We ran r2SCAN molecular dynamics on one impact of a neutral 15 eV Ar atom on Si-CH3-capped amorphous SiO2 with 4.1 groups per nm² (0° incidence, targeted 0.1 Å from the center of the widest gap between the uppermost atoms, passing 1.83 Å from O at −1.7 Å and 1.53 Å from O at −2.5 Å relative to the top, 0 K slab) (remark: the total energy wasn't well conserved; one trajectory, not a mean; a learned potential made the glass) and found that its highest single-atom oxygen recoil energy in the target is 1.72 eV, its highest single-atom silicon recoil energy in the target is 0.79 eV, its highest single-atom carbon recoil energy in the target is 0.13 eV and its highest single-atom hydrogen recoil energy in the target is 0.09 eV.
We ran r2SCAN molecular dynamics on one impact of a neutral 25 eV Ar atom on aminated monoclinic HfO2(001), with 3.8 bridging NH2 and 3.8 bridging OH per nm², after adding 3.8 HF per nm² (incident along the normal, on a line that passes 0.12 Å from F 0.3 Å above the top and 1.94 Å from Hf 0.8 Å below the top, slab at 0 K) (remark: the total energy wasn't well conserved; one trajectory, not a mean) and found that its highest single-atom oxygen recoil energy in the target is 10.22 eV, its highest single-atom hafnium recoil energy in the target is 0.76 eV, its highest single-atom nitrogen recoil energy in the target is 0.38 eV, its highest single-atom hydrogen recoil energy in the target is 0.14 eV and its highest single-atom fluorine recoil energy in the target is 12.23 eV.